| compound | symmetry | system | theory | result |
|---|---|---|---|---|
| C₄Mo₃₅ | I4/mmm, #139 | - | DFT-r2SCAN | net magnetization 0.00 μB per atom |
| Au₁₄Ba₁₃Bi₁₄ | P3̄, #147 | (011̄1) surface | DFT-r2SCAN | work function φ 3.75 eV |
| ordered Rb₀.₂₅Li₀.₇₅O | C2/m, #12 | - | DFT-HSE06 | theoretical minimum direct band gap 3.89 eV; theoretical SOC-corrected band gap 3.89 eV |
| CsLi₂NbS₄ | Ama2, #40 | - | DFT-r2SCAN | formation energy -1.42 eV/atom |
| Cd₁₃Te₁₆Tl₂ | P4̄m2, #115 | - | r2SCAN+rVV10 | net magnetization 0.00 μB per atom |
| Ga₂Hf₅Ru₆ | I4/mmm, #139 | - | DFT-r2SCAN | net magnetization 0.00 μB per atom |
| Cd16Zn16OTe31 | Cmm2 | - | DFT-r2SCAN | modulus of elasticity in shear 18 GPa; Young's modulus 49 GPa |
| Be₃SiW₂ | R3̄m, #166 | (101̄1) surface | DFT-r2SCAN | surface energy σ 2.44 J/m2 |
| B₄NiSc | Cmmm, #65 | - | DFT-r2SCAN | ρ_calc 4.66 g/cc; ΔE vs. competing phases -25 meV per atom; crystal binding energy relative to isolated atoms 6.18 eV/atom; electronic density of states at the Fermi level N(E_F) 0.31 per eV per atom |
| Al₂SeTe₂ | Cmc2₁, #36 | - | optB88-vdW | cell volume per atom 30.4 A^3/atom |
| ordered Mg₀.₅Cd₀.₅O | Pna2₁, #33 | - | DFT-r2SCAN | cell volume per atom 13.8 A^3/atom |
| Fe₃GeMo₃P₂ | P6̄2m, #189 | - | DFT-r2SCAN | ρ_calc 8.52 g/cc; crystal binding energy relative to isolated atoms 4.88 eV/atom; electronic density of states at the Fermi level N(E_F) 0.618 per eV per atom |
| BClH₄Na₂ | I4₁/a, #88 | - | G0W0@r2SCAN | theoretical fundamental band gap from G₀W₀ 9.59 eV |
| ordered ZnTe₀.₈S₀.₂ | Imm2, #44 | - | derived from HSE06, and from the study of doping limits (r2SCAN+rVV10, against HSE06's band edges) | doping-limit window width 2.33 eV |
| CdAs2 | I4122 | - | DFT-r2SCAN | K_0 44 GPa |
| ordered Ba₀.₂₅Sr₀.₇₅Ag | Pm, #6 | (101̄) surface | DFT-r2SCAN | surface energy σ 0.53 J/m2 |